DFT results

- AsGePd2 (Pmc2_1): DFT-r2SCAN Re(ε) at 633 nm -4.4, imaginary part of the relative permittivity at 633 nm 18
- CaPt5B2 (calcium platinum boride) (Immm): DFT-r2SCAN Re(ε) at 633 nm -1.8, imaginary part of the relative permittivity at 633 nm 29
- La-Y-Au-Bi compound LaYAu2Bi4 (P4mm): r²SCAN+rVV10 Re(ε) at 633 nm -4.9, imaginary part of the relative permittivity at 633 nm 26
- Ta4InAlC2 (tantalum indium aluminum carbide) (P-6m2): DFT-r2SCAN Re(ε) at 633 nm 2.4, imaginary part of the relative permittivity at 633 nm 13
- Ca2Ge3PPt4 (P-4m2): DFT-r2SCAN Re(ε) at 633 nm -7.7, imaginary part of the relative permittivity at 633 nm 13
- Ta-V compound TaV (P6_3/mmc): DFT-r2SCAN Re(ε) at 633 nm 6.5, imaginary part of the relative permittivity at 633 nm 36
- Li-Yb-Pd-Sn compound LiYbPd2Sn4 (Amm2): DFT-r2SCAN Re(ε) at 633 nm -0.38, imaginary part of the relative permittivity at 633 nm 19
- Ti-Nb-Rh compound Ti2NbRh3 (P4/mmm): DFT-r2SCAN Re(ε) at 633 nm 0.02, imaginary part of the relative permittivity at 633 nm 26